First-principles data

HfI₄ adsorption on diamond(100)-(2 × 1) with both dimer atoms each bearing one H (coverage 0.99 per nm², intact) was studied in r2SCAN+rVV10, where its d_min(I_ads···H_surf), nonbonded equals 3.18 angstrom and its largest Hf-I bond length change, adsorbed minus free molecule equals 0.005 angstrom.